Computed values

compound, space group, case, method, remark, result
ZrSiO4 in non-crystalline form, -, "reaction Zr-O + H2O → Zr-OH + H-O of one molecule with one Zr-O bond, for cleavage of one 2.02 Å bond chosen for its low final-state energy, with attack on Zr bound to 6 O and the leaving O bridging 3 Zr at 92° and 159° to the cleaved bond", PBE0-D3(BJ) on r²SCAN+rVV10 geometries, a learned potential made the glass; the attacked bond doesn't fully break; a higher saddle may lie on the way, theoretical electronic gap of the cell at k = 0 in the transition state (TS) 6.17 eV
"Sc-doped, O-deficient anatase TiO2 (2 Sc_Ti + 1 V_O in 8 f.u.)", -, "energetically most favorable arrangement found, stress-free cell (P1), referred to ideal anatase axes with a ≤ b, mechanically clamped single-domain response at 0 K", DFT (PBEsol), the same calculation in r2SCAN+rVV10 missed its lab check; the anatase cell is probably only metastable; the anatase cell is partly reconstructed, minimum eigenvalue of the total (electronic + ionic) dielectric tensor 15.3; second-largest principal static dielectric constant 19.1; largest principal static dielectric constant 27.5
"In-Ga-Zn oxide (amorphous, 2:1:3 metal atomic ratio)", -, "Ga atom (bonded to 4 O; to 5 O without the defect; 2.43 Å from the defect) at an O vacancy (charge 0; the missing O was bonded to 1 In, 2 Ga and 1 Zn; nearest metals Ga at 1.5 Å, In at 1.9 Å, Zn at 2.0 Å, Ga at 2.4 Å and In at 3.2 Å)", LAK on r²SCAN geometries, such values missed their lab check; a learned potential made the glass, quadrupole interaction constant C_Q of the ⁷¹Ga nucleus -26.0 MHz
monoclinic HfO2, P21/c, "Sn on Hf's site next to a vacancy of O, charge -1, spin 1/2, on the O site with 3 Hf at a mean 2.08 Å, about C1 symmetry, nucleus: O with 3 Hf at 2.07 to 2.15 Å, 2.89 Å from the atom with the most spin", DD-PBE0 on HSE06 geometries, -, ¹⁷O A_iso -22.7 MHz; ¹⁷O dipolar hyperfine coupling T (A∥ = a_iso + 2T) -2.63 MHz; nuclear quadrupole coupling constant of ¹⁷O 0.82 MHz; ∫(ρ↑ − ρ↓) dV over the atom's Voronoi cell 0.035 electrons
amorphous In-Zn oxide (In:Zn = 2:1), -, "Zn atom (bonded to 4 O; 2.76 Å from the defect) (the higher in shift of 2 such) at an O vacancy holding two H (charge +2; as one H on metal and a hydroxyl; the missing O was bonded to 2 In and 2 Zn; nearest metals In at 2.0 Å, Zn at 2.1 Å, In at 2.7 Å, Zn at 3.3 Å and Zn at 3.4 Å)", r2SCAN meta-GGA, "not checked against measurements; a learned potential made the glass; without the cell's charged background, about 0.2 eV higher per unit of positive charge; with the core hole its sign may differ", "initial-state ΔBE(Zn 1s) vs. the Zn mean in the defect-free film 0.32 eV; Zn 1s BE shift (initial state only, same atom, defective minus pristine) 0.12 eV"
cubic Cu (copper), Fm-3m, "atomic nitrogen adsorbed on the (111) surface, fcc-site N* at the step with bonds to 2 Cu(edge) and 1 Cu(terrace), 1 N* per 7.6 Å of close-packed B step (triangular microfacet), unreconstructed vicinal (332), 11.7 Å terraces", DFT (PBEsol), not checked against measurements, ΔE vs. lowest-energy terrace site -0.27 eV
α-cristobalite SiO2(101) surface with a single-silanol density of 4.9 nm⁻², -, "reaction O-Hf(C5H5)(NMe2)2* + iPrOH → O-Hf(C5H5)(NMe2)(OiPr)* + HNMe2 (co-reactant's ligand exchange; following O-H* + HfCp(NMe2)3 → O-Hf(C5H5)(NMe2)2* + HNMe2; the grafted Hf is bonded to one O of the surface), cell cross-section 1.63 nm² parallel to the surface", HSE06-D3(BJ)//r²SCAN+rVV10, r2SCAN+rVV10 missed its lab check on barriers; a higher saddle may lie on the way; a lower path may exist, transition-state energy relative to the adsorbed state 0.98 eV; saddle-point energy relative to the separated reactants 0.03 eV
polar orthorhombic (Pca21) Hf0.5Zr0.5O2 with Ce on 9.38% of the cation sites, -, "stress-free, one quasi-random Zr15Hf14Ce3O64 cell", r²SCAN+rVV10, -, mean Born charge of cerium 5.51 e; mean Born charge of hafnium 5.29 e; mean Born charge of zirconium 5.38 e; mean Born charge of oxygen -2.68 e